{"formula": "silanol-terminated SiO2(101) in the α-cristobalite structure, αOH = 4.9 OH/nm² (single silanols only)", "case": "reaction O-WF5* + H2O → O-WF4(OH)* + HF (co-reactant's ligand exchange; following O-H* + WF6 → O-WF5* + HF; the grafted W is bonded to one O of the surface), slab model with a 1.63 nm² lateral cell", "xc": "transition-state theory on RPBE//r2SCAN+rVV10", "remark": "r2SCAN+rVV10 missed its lab check on barriers", "log10 of the rate constant of crossing the barrier in s⁻¹ (from the adsorbed state, 300 °C)": 0.1, "log10 of the rate constant of crossing the barrier in s⁻¹ (from the adsorbed state, 400 °C)": 1.6}
{"formula": "dissociative electron capture by SI yielding S⁻ + I in the gas phase", "xc": "PBE0-D3(BJ)//ωB97X-D3(BJ)", "remark": "not checked against measurements", "thermochemical threshold energy at 0 K [eV]": 0.27}
{"formula": "InP", "sg": "F-43m, No. 216", "case": "Cu interstitial at the (111) intrinsic stacking fault, in the q = +1 charge state", "xc": "r2SCAN (VASP)", "remark": "not checked against measurements; uncertain by about 0.005 eV from the potential step across the fault", "segregation energy (on the lowest site in the fault, negative if bound, from the side of the polar fault on which the guest's energy is lower) [eV]": -0.008}
{"formula": "OH-terminated amorphous HfO2 (6.7 OH nm⁻²)", "case": "reaction O-H* + SiMe3(OMe) → O-SiMe3* + MeOH (SiMe3(OMe) = methoxytrimethylsilane), 1.19 nm² surface unit cell, gas-phase pressure of 10 Pa", "xc": "transition-state theory on ωB97M-V//r2SCAN+rVV10", "remark": "r2SCAN+rVV10 missed its lab check on sticking probabilities; one patch of a glass that a learned potential made", "Arrhenius activation energy of the reaction from the adsorbed state (250 °C) [eV]": 1.12, "log10 of the rate constant of the reaction from the adsorbed state in s⁻¹ (250 °C)": 1.0, "log10 of the reverse rate constant in s⁻¹ (250 °C)": 3.5, "log10 of the reaction probability per collision (250 °C)": -5.3}